Simulation summary

aluminium nitride (P6₃/mmc)
functional: HSE06
net spin moment: 0.00 μ_B/atom

Sn₂BaOF₄ (I4/mmm)
functional: r2SCAN+rVV10
net spin moment: 0.00 μ_B/atom

ZrSnS4 (P2/m)
functional: r2SCAN+rVV10
net spin moment: 0.00 μ_B/atom

Rb2Ag3BH4 (P3)
functional: r2SCAN+rVV10
net spin moment: 0.00 μ_B/atom

BeNiF₆ (beryllium nickel fluoride) (R-3)
functional: r2SCAN+U
net spin moment: 0.00 μ_B/atom

Zr₂NI₂ (P-3m1)
functional: r2SCAN+rVV10
net spin moment: 0.00 μ_B/atom

BaMg₃In₂ intermetallic (P6/mmm)
functional: PBEsol
net spin moment: 0.00 μ_B/atom

CuSbS2 (Pnma)
functional: HSE06+D3
net spin moment: 0.00 μ_B/atom

InPb intermetallic (P4/nmm)
functional: r2SCAN+rVV10
net spin moment: 0.00 μ_B/atom

Y₂CoRhB₄ (yttrium cobalt rhodium boride) (P2₁/m)
functional: r2SCAN
net spin moment: 0.00 μ_B/atom

BaBe2(PO4)2 (P21/c)
functional: r2SCAN
net spin moment: 0.00 μ_B/atom

platinum cobalt oxide (P6₃/mmc)
functional: r2SCAN
net spin moment: 0.00 μ_B/atom

NaSnSO₄F (P-1)
functional: r2SCAN+rVV10
net spin moment: 0.00 μ_B/atom

TiAlLaPbO₆ (R3)
functional: r2SCAN
net spin moment: 0.00 μ_B/atom

Ra₃BaPt₂ intermetallic (R3m)
functional: r2SCAN
net spin moment: 0.00 μ_B/atom

YTl₂SbS₄ (P2/c)
functional: r2SCAN
net spin moment: 0.00 μ_B/atom